Simulation summary

Within PET-MAD-S 1.6+D3(BJ) (machine-learned potential), Ga1 In3 P4 (space group Pm) is found to have a softest optical mode frequency at q = 0 (negative if unstable) of 54.51 cm⁻¹.